crystal, symmetry, case, method, work function [eV]
Pd5AuGe, P4/mmm, "(001) surface, ending in 2 Pd over Ge", r2SCAN, 4.8
SrLaZn2Si2, "P-3m1, No. 164", "(10-10) facet, terminated by half a plane of SrLa over ZnSi", r2SCAN, 2.1
La3Si2, P4/mbm, "(110) surface, ending in half a plane of La over La", r2SCAN, 2.6
MoRu3, "P-6m2, No. 187", "(10-10) facet, terminated by 2 Ru over MoRu", r2SCAN, 4.7
Sb8Te3, R-3m, "(01-12) surface, ending in Te over Sb", r²SCAN+rVV10, 4.4
C15 NdPt2, -, "(111) facet, terminated by Pt over Nd", r2SCAN, 3.9
CaMg2Ag2Sn2, R-3m, "(0001) surface, ending in Sn over Ag", r2SCAN, 5.0
BaP2, "P21/c, No. 14", "(001) facet, terminated by P over Ba and P", r²SCAN+rVV10, 3.5